Within hybrid DFT (HSE06), a Ge-on-Zr substitution next to a Ga-on-Zr substitution (GeZr–GaZr) in monoclinic O$_2$Zr (charge 0, spin 1/2, about C1 symmetry, nucleus: Ge with 6 O at 1.87 to 2.00 Å, part of the defect, 1.88 Å from the atom with the most spin) (remark: a lower, rearranged state exists; the isotropic part lacks core polarization) is found to have a ⁷³Ge isotropic HF parameter a of 11.2 MHz and an anisotropic ⁷³Ge hyperfine coupling constant b (A∥ = a + 2b) of 0.27 MHz.

An In-vacancy complex (VGe–InGe) in diamond-cubic Ge (at the measured lattice, charge -2, spin 1/2, about C2h symmetry, nucleus: Ge with 4 Ge at 2.45 to 2.48 Å, 4.16 Å from the atom with the most spin, mean of 4 alike) was studied in DD-PBE0 on HSE06 geometries (remark: probably depends on the cell's size; sensitive to the k-mesh; the isotropic part lacks core polarization), where its ⁷³Ge isotropic HF parameter a equals -1.70 MHz and its anisotropic ⁷³Ge hyperfine coupling constant b (A∥ = a + 2b) equals -0.68 MHz.

A Mg-on-In substitution next to a Ge-on-In substitution (MgIn–GeIn) in cubic In$_2$O$_3$ (charge +1, spin 1/2, on the In site with 6 O at a mean 2.18 Å and the In site with 6 O at a mean 2.19 Å, about C1 symmetry, nucleus: Ge with 6 O at 1.91 to 1.98 Å, part of the defect, 5.12 Å from the atom with the most spin) was studied in r2SCAN on HSE06 geometries (remark: a lower, rearranged state exists; the isotropic part lacks core polarization), where its ⁷³Ge isotropic HF parameter a equals 0.32 MHz and its anisotropic ⁷³Ge hyperfine coupling constant b (A∥ = a + 2b) equals -0.02 MHz.

Within PBEsol on HSE06 geometries, interstitial O next to a Ge-on-Y substitution (O$_{i}$–Ge$_{Y}$) in cubic O$_3$Y$_2$ (charge +2, spin 1/2, on the Y site with 6 O at a mean 2.28 Å, about C1 symmetry, nucleus: Ge with 5 O at 1.80 to 1.97 Å, part of the defect, 3.09 Å from the atom with the most spin) (remark: the isotropic part lacks core polarization) is found to have a ⁷³Ge isotropic HF parameter a of 2.27 MHz and an anisotropic ⁷³Ge hyperfine coupling constant b (A∥ = a + 2b) of -0.08 MHz.